Simulation summary

r²SCAN gives aluminum orthovanadate (F-43m) (under biaxial strain of +1% in the (001) plane) a lowest zone-center optical phonon frequency (negative if imaginary) of 25.43 1/cm.
PET-OMAD-S (machine-learned potential) gives CuPRu (F-43m) (using the RuPdP cell parameters) a lowest zone-center optical phonon frequency (negative if imaginary) of 193.8 1/cm.
PBEsol predicts that AuPt2Zn (I-4m2) (under biaxial strain of -1% in the (001) plane) has a lowest zone-center optical phonon frequency (negative if imaginary) of 91.45 1/cm.
PET-OMat-S (machine-learned potential) predicts that Al2La3 (Immm) (using the La3In2 cell parameters) has a lowest zone-center optical phonon frequency (negative if imaginary) of -43.26 1/cm.
PET-MAD-S 1.6 (machine-learned potential) predicts that IrSSi (P2_1/c) has a lowest zone-center optical phonon frequency (negative if imaginary) of 110.9 1/cm, a Tr(κL)/3 at 300 K of 28.41 W/mK and an average lattice thermal conductivity of the isotopically pure crystal at 300 K of 28.69 W/mK.
MACE-MPA-0 (machine-learned potential) gives chalcopyrite cadmium silicon diarsenide a lowest zone-center optical phonon frequency (negative if imaginary) of 45.13 1/cm.
MACE-MPA-0 (machine-learned potential) gives Al2Nb2Ti (P4/mbm) a lowest zone-center optical phonon frequency (negative if imaginary) of 78.50 1/cm.
r²SCAN gives InGa3AsSb3 (P3m1) a lowest zone-center optical phonon frequency (negative if imaginary) of 31.95 1/cm.
PBEsol gives RaSe3Sr2 (P-3m1) (under biaxial strain of +2% in the (11-20) plane) a lowest zone-center optical phonon frequency (negative if imaginary) of 53.24 1/cm, an orientationally averaged electronic relative permittivity εr,∞ of 5.385 and a n_avg (long-wavelength limit, mean over directions) of 2.321.
r²SCAN predicts that FeNi5 (P-62m) has a lowest zone-center optical phonon frequency (negative if imaginary) of 151.1 1/cm.
HSE06 predicts that AlBSb2 (P-4m2) has a lowest zone-center optical phonon frequency (negative if imaginary) of 56.56 1/cm.
BLYP gives AuGeAs2 (C2/m) (at 20 GPa) a lowest zone-center optical phonon frequency (negative if imaginary) of 59.94 1/cm.
PBEsol gives Ag2CdVTe4 (I-42m) (-1.5% uniaxial strain along [001], other dimensions held) a lowest zone-center optical phonon frequency (negative if imaginary) of 27.04 1/cm.
PBEsol gives B3N2P (Imm2) (+2.4% biaxial strain in the (100) plane) a lowest zone-center optical phonon frequency (negative if imaginary) of 361.2 1/cm.
SevenNet-l3i5+D3(BJ) (machine-learned potential) predicts that CaCd2Te4Zn (R3m) has a lowest zone-center optical phonon frequency (negative if imaginary) of 13.31 1/cm.
r²SCAN gives RhY3Zn2 (P4/mmm) a lowest zone-center optical phonon frequency (negative if imaginary) of 66.71 1/cm.